- the gas-phase reaction SiH2(NMe3) → SiH2 + NMe3: r²SCAN-D4//PBE0-D3(BJ) (remark: not checked against measurements) bond dissociation enthalpy at 298 K 148.1 kJ/mol
- the gas-phase reaction Cr(CO)5(NMe3) → Cr(CO)4(NMe3) + CO: r²SCAN-D4//PBE0-D3(BJ) (remark: this method missed its lab check) bond dissociation enthalpy at 298 K 159.7 kJ/mol
- the gas-phase reaction MoCl3(NH2)2 → MoCl3(NH2) + NH2: CCSD(T)//PBE0-D3(BJ) (remark: not checked against measurements) bond dissociation enthalpy at 298 K 247.8 kJ/mol
- the gas-phase reaction Mo(CO)5(NMe3) → Mo(CO)5 + NMe3: ωB97M-V//PBE0-D3(BJ) (remark: this method missed its lab check) bond dissociation enthalpy at 298 K 126.7 kJ/mol, reaction free energy at 298 K and 1 bar 80 kJ/mol, reaction free energy at 500 K and 1 bar 46 kJ/mol, reaction free energy at 700 K and 1 bar 13 kJ/mol
- gas-phase reaction W(PF3)4 → W(PF3)3 + PF3: CCSD(T)//PBE0-D3(BJ) bond dissociation enthalpy at 298 K 165.3 kJ/mol
- gas-phase reaction NiCp(allyl) → NiCp + allyl: CCSD(T)//PBE0-D3(BJ) (remark: not checked against measurements; a large T1 diagnostic; the program warned about an electronic state) bond dissociation enthalpy at 298 K 358.6 kJ/mol
- the gas-phase reaction AlMe2(iBu) → AlMe2 + iBu: r²SCAN-D4//PBE0-D3(BJ) (remark: not checked against measurements) bond dissociation enthalpy at 298 K 299.8 kJ/mol
- the gas-phase reaction Ti(NEt2)(OMe)3 → Ti(OMe)3 + NEt2: r²SCAN-D4//PBE0-D3(BJ) (remark: not checked against measurements) bond dissociation enthalpy at 298 K 290.3 kJ/mol